| Compound | Symmetry | Case | Method | Remark | Result |
|---|---|---|---|---|---|
| reaction H2* → 2 H* on Si-terminated TaSi2(10-12) precovered with 11.8 Si per nm² | - | periodic surface cell of 1.53 square nanometres | rev-vdW-DF2 | not checked against measurements | reaction energy with each species adsorbed separately -1.10 eV |
| Hf0.5Zr0.5O2:(La,H) in the polar Pca2₁ phase, 6.25% cation-site La and 3.12% anion-site H | - | 0 GPa, Hf15Zr15La2O62H2 quasirandom supercell, single configuration | DFT-LDA | not checked against measurements | average ion-clamped dielectric constant ε∞ 5.33 |
| monoclinic ZrO2 | - | pair made of a Nb-for-Zr substitution and a Ge-for-Zr substitution (NbZr–GeZr), charge 0, spin 1/2, about C1 symmetry, nucleus: Zr with 7 O at 2.05 to 2.28 Å, 3.65 Å from the atom with the most spin | DD-PBE0 on HSE06 geometries | this charge is never the stable one | spin-up minus spin-down electron count in the atom's Voronoi cell 0.012 electrons |
| As DB (AsGaIn back-bonded) near Al2O3/In0.5Ga0.5As(001) with As termination | - | 1.3 Å into the In0.5Ga0.5As from interface 1, the upper As-terminated (001) face of In0.5Ga0.5As against Al2O3, total charge 0, reaction: among the atoms of As-H + HCl, a step that breaks As-H and As-H and forms H-H | r²SCAN+rVV10 | one path at one site in one model; a more direct path may be much lower; not checked against measurements | activation barrier in the forward direction 1.80 eV; reverse reaction barrier 1.04 eV |
| gas-phase dissociative electron attachment e⁻ + Pt(CO)3(py) → Pt(CO)2(py)⁻ (as loosely held pieces) + CO | - | py: pyridine | ωB97M-V//ωB97X-D3(BJ) | not checked against measurements | thermodynamic threshold (T = 0 K) 0.01 eV |
| 4H-SiC | - | Al-for-Si substitution (AlSi), 4H polytype, charge 0, spin 1/2, on the hexagonal site of Si, about C1 symmetry, nucleus: C with 4 Si at 1.89 to 1.90 Å, 6.25 Å from the atom with the most spin | HSE06 hybrid DFT | the cell is far too small for this state; sensitive to the k-mesh; rough, as it's sensitive to the k-mesh | smallest-magnitude principal value of the ¹³C hyperfine tensor -1.80 MHz; ¹³C hyperfine tensor eigenvalue with the second-largest absolute value -1.83 MHz; principal ¹³C hyperfine coupling constant of largest magnitude 14.8 MHz; core-polarization contribution to the ¹³C isotropic hyperfine coupling constant -6.40 MHz |
| the aqueous cleavage of the Si-Cl bond of Si(SiH3)3-Cl (a cluster model of silicon after a halogen's etch) by HF | - | 6 further explicit waters, etchant at 1 mol/L, associative path | ωB97M-V/SMD//B3LYP-D4 | this method missed its lab check; rough, as its top isn't a saddle | ΔG‡ component at 25 °C from the electronic energy in vacuum -23.9 kJ/mol; continuum solvation correction ΔΔG_solv to the free-energy barrier at 25 °C 1.1 kJ/mol; zero-point correction to the Gibbs free energy barrier at 25 °C 3.2 kJ/mol; finite-temperature enthalpy correction to the Gibbs free energy barrier (without ZPVE) at 25 °C 1.8 kJ/mol; entropy term (-TΔS) of the free energy barrier at 25 °C 48.6 kJ/mol |
| alpha-Al2O3 | R-3c | pair made of an Y-for-Al substitution and a Cl-for-O substitution (YAl–ClO), charge +2, spin 1/2, about C1 symmetry, nucleus: O with 4 Al at 1.87 to 2.01 Å, 2.47 Å from the atom with the most spin | r²SCAN on HSE06 geometries | - | spin-up minus spin-down electron count in the atom's Voronoi cell 0.113 electrons |
| α-cristobalite SiO2(101) with 4.9 single silanols per nm², then modified (added HF: 1.2 per nm²) | - | recoil ejection of H2O from the surface, kick along the outward normal to the group H2O as a whole, which has no covalent bonds to the surface and whose H lies 0.12 Å below the highest atom, 1.63 nm² cell at 0 K | r2SCAN meta-GGA | - | mean internal H-O bond length of the group before the kick 0.97 Å; O-H distance at its nearest contact with the surface (before the kick) 1.65 Å; initial net Bader charge of the group 0.03 e; q(H) of the kicked atom (Bader partitioning, before recoil) 0.67 e |
| polar orthorhombic (Pca21) ZrO2 with Ti on 12.5% of the cation sites | - | 0% biaxially strained (001) film, disorder represented by a single Zr28Ti4O64 SQS, concerted polarization flip along the tetragonal pathway | DFT-LDA | not checked against measurements | switching barrier Eb 42.4 meV per formula unit; energy difference between the reversed and initial states at fixed dopant positions 2.6 meV per formula unit; half of the polarisation reversal 2P_s along the c-axis 57.5 μC/cm2 |
| adsorbate-free rutile-type TiO2(110) | - | ordered monolayer of the phosphonic acid C6H6F9O3P (R-PO(OH)2 → RPO3H* + H*, R = 1H,1H,2H,2H-perfluorohexyl, H* on a surface anion), 2.61 × 10¹⁴ molecules/cm², 1 per cell | r²SCAN+rVV10 on rev-vdW-DF2 geometries | this kind of calculation missed its lab check; sensitive to the slab's thickness; such changes were mostly too negative | ΔWF upon coating (vacuum-level offset, band bending not included) 0.23 eV |
| the reaction AlH(CH3)2* → AlH(CH3)* + CH3* on Al-terminated θ-CuAl2(001) precovered with 2.2 hfac per nm² | - | 1.83 nm² cell, hfac: hexafluoroacetylacetonate | RPBE//rev-vdW-DF2 | counts from the reactant's rearranged layer; the search may have missed a lower arrangement of the layer | ETS − E(gas-phase reactant) 0.07 eV |
| Ga7AlAs8 | F-43m | Bi on Al's site, an ordered alloy | r²SCAN with HSE06 band edges | spin-orbit coupling matters here, and is left out | ε(2+/1+) − Ev 0.30 eV; Ec − ε(2+/1+) 1.18 eV; ε(1+/0) − Ev 0.87 eV; Ec − ε(1+/0) 0.61 eV |
| β-Si3N4(0001) with 6.0 NH2 and 6.0 NH per nm² | - | C atom (in a molecule with no bond to the surface; bonded to 3 C and Ru; one of 2 alike) of intact adsorbed Ru(EtCp)2, coverage 0.67 per nm² | r²SCAN ΔSCF on r²SCAN+rVV10 geometries | its lab check passed, but had no case like this | C 1s BE (vs. E_vac of the adsorbate-free surface, one-point calibration to experiment) 289.10 eV |
| NbAs | I4_1md | structure type: NbAs | r2SCAN meta-GGA | - | q_Bader(As), 6-fold Nb-coordinated site -1.09 e; q_Bader(Nb), 6-fold As-coordinated site 1.09 e |
| cyclo[C(CHCHO)CHCHCHCH] surface species on rhodium (100) | - | - | detailed balance with unit sticking on rev-vdW-DF2 | this method missed its lab check on binding energies | log10 k_des (s⁻¹) at 200 °C -32.2; log10 k_des (s⁻¹) at 300 °C -23.1; log10 k_des (s⁻¹) at 400 °C -16.8 |
| the aqueous cleavage of the Si-O bond of Si(OSiH3)(OH)F-OSiH3 (a cluster model of SiO2) by HF with H3PO4 | - | 3 further explicit waters, etchant at 1 mol/L, its parts already together, associative path | ωB97M-V/SMD//B3LYP-D4 | this method missed its lab check | relative Gibbs energy of the pre-reactive complex (25 °C, separated reactants as zero) 27.1 kJ/mol; ΔG_TS1 referenced to the separate reactants (Si–F bond making and H transfer, T = 25 °C) 37.8 kJ/mol; relative Gibbs energy of TS2 (hydrogen transfer, 25 °C, separated reactants as zero) 37.7 kJ/mol; G_rel of intermediate 2 (adduct, 25 °C, reference: reactants at infinite separation) 30.1 kJ/mol; relative Gibbs energy of TS3 (Si-O scission, 25 °C, separated reactants = 0) 36.1 kJ/mol; Gibbs free energy of the product complex relative to the separated reactants at 25 °C 19.0 kJ/mol |
| β-Ga2O3 | - | pair made of a Ti-for-Ga substitution and a Be-for-Ga substitution (TiGa–BeGa), +1 charge state, S = 1/2, on a 4-fold coordinated Ga site (mean Ga–O distance 1.84 Å) and a 6-fold one (mean Ga–O distance 2.00 Å), near-Cs symmetry | r²SCAN on HSE06 geometries | - | total beryllium spin population -0.01 electrons; total gallium spin population -0.02 electrons; total oxygen spin population 1.03 electrons; total titanium spin population 0.00 electrons |
| bare NiAl(110) | - | Cl atom (bonded to W, and to Ni of the surface) of intact adsorbed WCl6, coverage 1.08 per nm² | r²SCAN+rVV10 | partly dissociated, with a bond stretched by over 18%; may be in another magnetic state; at best metastable, as a reacted form is lower | Cl-W bond distance 2.41 Å; Cl–Ni(surf) bond length 2.27 Å; height z (z = 0 at the top heavy atom of the adsorbate-free surface) 2.2 Å |
| ordered Hf0.5Zr0.5O2 | Pc | pair made of H at an interstitial site and a Mg-for-Hf substitution (H_i–Mg_Hf), net spin moment: 1 μB for charge 0, 0 μB for charge -1, metastable defect configuration for charge -1 | HSE06 hybrid DFT | one charge is never the lowest (negative U); such barriers missed their lab check, and real ones can be far lower | classical barrier for electron capture at charge state 0 (configuration-coordinate diagram) 2.02 eV |
| Si2H6* → 2 SiH3* at the Si-terminated NbSi2(10-12) surface covered beforehand by 7.8 CH3O per square nanometre | - | periodic surface cell of 1.53 square nanometres | r²SCAN+rVV10//rev-vdW-DF2 | not checked against measurements; the surface itself rearranges; an adsorbed state may be short-lived; it may split as it lands; the layer rearranges into a higher form than its reference, and a lower one may exist | reaction energy with each species adsorbed separately 0.16 eV |
| single scandium solute atom on a substitutional site 4.5 Å below the (0001) surface of titanium | - | - | r²SCAN+rVV10 on rescaled rev-vdW-DF2 geometries | the same calculation in rev-vdW-DF2 missed its lab check on pure metals; magnetic, but relaxed without spin | Sc_Ti defect formation energy with chemical potentials from solid Sc and solid Ti 0.24 eV |
| a C dangling bond (backed by three C, a C on a Si site of the top layer) with added O near the interface of SiO2 on the polar faces of 4H-SiC (model 4) | - | 1.1 Å into the 4H-SiC from interface 1, the Si face, (0001), of 4H-SiC against SiO2 | r2SCAN meta-GGA | one site in one model; shallow levels aren't counted; a lower structure may be missing; the passivant also bonds to other atoms; the defect moves or rebonds away from this site; its depth differs with its charge | thermodynamically stable charge state with EF at the 4H-SiC valence band maximum 1 e; equilibrium defect charge with EF aligned to the bottom of the conduction band of 4H-SiC -1 e |
| MoN | Pnma | dissolved Cd, rich limits set by the pure elements or spontaneous vacancies, ignoring other compounds | PBEsol on r²SCAN geometries | the same calculation in r2SCAN missed its lab check; the perfect host can distort, which makes this less sure; this route is in doubt | activation energy for Mo-vacancy-mediated diffusion at equilibrium under Mo-rich conditions, referenced to the most stable site 3.85 eV; equilibrium Ea for Mo-vacancy-assisted diffusion from the ground-state site, N-rich 2.78 eV |